First-principles data

1. CoRuCuAl in #119, Fe atom occupying a Cu lattice site, 1 of 8 replaced: DFT (PBEsol) lattice constant a 3.710 Å, lattice constant c 7.060 Å, mean distance from the doped site to its 12 nearest neighbours 2.569 Å, change in volume per atom -0.439 %
2. (110)-oriented ordered Hf0.5Ti0.5Si surface in #11, slab thickness = 15.1 Å: DFT (r2SCAN) calculated band gap 0.00 eV
3. (110)-oriented LiAg2Cd surface in #225, slab thickness = 6.9 Å: DFT (PBEsol) mean distance to the nearest neighbour 2.721 Å, distance between the film's outermost nuclei 4.735 Å, shortest distance between two atoms 2.633 Å
4. YSc3InN5 in #160, Si atom occupying a N lattice site (site 4 of 5), 1 of 15 replaced: DFT (PBEsol) substitution energy 5.93 eV
5. Hf2TaNbC4 in C2/m: DFT (PBE) lattice constant a 10.72 Å, lattice constant b 3.220 Å, lattice constant c 5.580 Å, density 11.89 g/cm³, mean distance to the nearest neighbour 2.263 Å, β of the conventional cell 100.0 °
6. TiGeSi in #13: MACE-MPA-0 (machine-learned potential) volume 15.1 Å³/atom
7. TiHfCN in R3m, (11-20) surface, 6.3 Å film: vdW-DF-cx work function 3.12 eV
8. ordered TiSi0.5Ge0.5 in #12, neutral missing Ti atom, supercell size: 32 atoms, reference: pure elements: PET-OMAD-S (machine-learned potential) formation energy 1.71 eV
9. YSc2N3 in #164, C atom occupying a N lattice site (site 3 of 3), 5.56% C substitution: DFT (PBE) (remark: doubtful) net spin moment of the cell 0.175 μB, largest spin moment on one atom 0.054 μB
10. Sn2S3Se, sheet: DFT (PBEsol) ionization energy 6.16 eV
11. ordered HfMo0.5W0.5O5 in #8: DFT (PBE) energy of mixing from HfMoO5 and HfWO5 in the Pm structure 1.308 meV/atom
12. Bi3SbO2S4, sheet: SCAN (remark: doubtful) ionization energy 5.62 eV